Computed values

Crystal, Symmetry, Functional, Remark, Highest optical phonon frequency at Γ [cm^-1]
B5PAs3Sb, "R3m, No. 160", PBEsol, without LO-TO splitting, 760